{"compound": "N2* on NH-precovered Ir(211), 9.1 NH nm⁻²", "system": "supercell area of 1.09 nm²", "method": "rev-vdW-DF2", "remark": "the layer rearranges into a higher form than its reference, and a lower one may exist", "shortest adsorbate-to-substrate N–Ir bond distance [Å]": 1.91, "length of the N–N bond in the adsorbed state [Å]": 1.12}